Calculated properties

DFT (r2SCAN) predicts that Y3OsO7 [C2221] has a hole mass along the a-axis of 1.2 m_0 and a m*$_h$,b of 47 m_0.
r2SCAN+rVV10 gives Sc$_2$HoTl$_3$Te$_6$ [#12] a hole effective mass at 2° from the c* axis of 0.13 m_0 and a hole effective mass perpendicular to that direction of 0.28 m_0.
DFT (r2SCAN) gives ZrAs2O7 [P21/c] a hole effective mass at 8° from the c* axis of 16 m_0 and a hole eff. mass (8° from a) of 29 m_0.
r2SCAN+U gives LiVSi2O6 [C2/c] a m$_h$* along c of 7.2 m_0.